Computed values

Calculations on the P42/nmc tetragonal modification of ZrO<sub>2</sub> (on a (101) polar-phase template at +3% epitaxial strain, each phase in its own minimum-energy orientation) with DFT-r2SCAN (remark: not checked against measurements; the tetragonal cell is distorted, and is tetragonal only on average) yield a calculated band gap of 4.58 eV.